First-principles data

We ran r²SCAN on the (10-10) surface of Sc3AgAl3Ge2 [P-62m] (17.5 Å film) and found that its density of states within about 0.2 eV of the Fermi level is 0.467 states/eV per atom.